crystal	system	method	remark	result
(101)-oriented alpha-cristobalite SiO<sub>2</sub> with a silanol number of 4.9 OH/nm2 (all single silanols)	reaction Y-O-H* + SiCl4 → Y-O-SiCl3* + HCl (next cycle's ligand exchange; following O-H* + YCp3 → O-Y(C5H5)2* + CpH and then O-Y(C5H5)2* + H2O → O-Y(C5H5)(OH)* + CpH and then O-Y(C5H5)(OH)* + H2O → O-Y(OH)2* + CpH; the grafted Y is bonded to three O and one OH of the surface), lateral cell size 1.63 nm²	rev-vdW-DF2//r2SCAN+rVV10	r2SCAN+rVV10 missed its lab check on barriers; a barrierless path may exist; a higher saddle may lie on the way; a surface group had already gained or lost an atom, unlike in the equation; the starting fragment isn't quite the equation's	transition-state energy above the adsorbed reactants 0.61 eV; ΔE‡ relative to separated reactants -0.40 eV; E<sub>b</sub>,rev from an intermediate state 1.19 eV; overall activation energy (maximum energy increase from any state to any later state, including desorption) 0.62 eV
Ge(111) covered by 1 ML F (one per top Ge atom)	etch step (*Ge)3GeF + MeOH(g) → (*Ge)3Ge(OCH3) + HF(g) (MeOH replacing F), A = 1.25 nm² per surface cell	ωB97M-V//r2SCAN+rVV10	r2SCAN+rVV10 missed its lab check on barriers	ΔE‡ relative to the adsorbed state 0.49 eV; energy of the transition state relative to the isolated reactants -0.21 eV; reverse activation energy from the adsorbed products 0.33 eV; overall energy barrier, desorption included (largest energy rise from any state to any later state) 0.63 eV
β-Si<sub>3</sub>N<sub>4</sub>(0001) with NH<sub>2</sub> and NH coverages of 6.0 and 6.0 nm⁻²	etch step (*N)2(*NH)Si(OCH3) + HCl(g) → (*N)2(*NH)SiCl + CH3OH(g) (HCl replacing OCH3), 1.50 nm² slab model	HSE06-D3(BJ)//r2SCAN+rVV10 with a ωB97M-V cluster correction	r2SCAN+rVV10 missed its lab check on barriers; a higher saddle may lie on the way; a proton is already shared or passed in the adsorbed state; the saddle may be that of another motion	intrinsic activation barrier (referenced to the adsorbed reactants) 2.40 eV
H-terminated Si(100)-(2×1) with one H per dimer atom	reaction Si-H* + Cu(hfac)2 → Si-Cu(hfac)* + Hhfac (ligand exchange on a hydrogen-ended surface), lateral cell area of 1.18 nm²	r2SCAN+rVV10	not checked against measurements; crowded by its periodic images	transition-state energy relative to the adsorbed state 1.20 eV; apparent activation energy (TS relative to the separated reactants) 0.34 eV; reverse activation energy from the adsorbed products 0.62 eV